Task: estimate the r2SCAN+D3(BJ) result for ZrSHCl [R3m].
Answer: m_h* (harmonic average over directions) 0.876 m_0

Task: estimate the GGA-PBEsol result for Pb2LaNbO6 [I4/m].
Answer: ΔH_f -2.2 eV/atom

Task: estimate the MACE-MPA-0 (machine-learned potential) result for Ba3Sc2O7 [I4/mmm].
Answer: volume per atom 16 Å³ per atom

Q: What does GGA-PBEsol give for TaNbN [P-3m1]?
A: The ΔH_f is -0.9 eV/atom.

Q: What does HSE give for SrSn4 [I4/mmm]?
A: The ΔH_f is -0.2 eV/atom.

Q: What does r²SCAN give for rock-salt scandium monosulfide [Fm-3m] (uniaxially strained by +3.6% along [110], zero transverse strain)?
A: The average nearest-neighbour interatomic distance is 2.604 Å, the distance from sulfur to the closest atom in its first coordination shell is 2.604 Å and the maximum first-shell S–neighbour separation r_max is 2.652 Å.

Q: What does PET-OMAD-S (machine-learned potential) give for CaAg2In [Fm-3m]?
A: The incompressibility is 62 GPa.

Q: What does r²SCAN give for GaAl5N5P [P3m1] ((0001) in-plane biaxial strain of +2%) (remark: doubtful)?
A: The total energy per atom referenced to zero strain is 7.732 meV per atom.

Task: estimate the HSE result for Cs2PbClI3Br2 [Fmm2].
Answer: volume per atom 44 Å³ per atom

Task: estimate the GGA-PBEsol result for RbK2Nb3O9 [P3m1].
Answer: n_e − n_o -0.099

Task: estimate the optB88-vdW result for In2GaAlP3Sb [Cm] (biaxially strained by +2% in the (001) plane, cell otherwise fixed).
Answer: total energy per atom referenced to zero strain 8.172 meV per atom and average in-plane stress (tensile positive) 2.405 GPa

Task: estimate the vdW-DF result for RbPtO6I [P312] ((11-20) in-plane biaxial strain of +0.8%).
Answer: total energy per atom referenced to zero strain 0.571 meV per atom and average in-plane stress (tensile positive) 0.631 GPa

Task: estimate the WC result for TiSiC2 [P3m1].
Answer: ΔH_f -0.1 eV/atom

Q: What does HSE06+D3(BJ) give for tin sesquioxide [C2/m]?
A: The computed bandgap is 1.9 eV.

Task: estimate the DD-RSH-CAM result for SnBrI [C2/m] (with the lattice vectors of PbBrI).
Answer: computed bandgap 2.9 eV

Task: estimate the OFR2 result for LiCa2Mg3Au6 [Cmmm] (remark: doubtful: the cell and its end members may not have kept one structure).
Answer: formation energy referenced to the P4/mmm phases of CaMgAu2 and LiMgAu2 19.56 meV per atom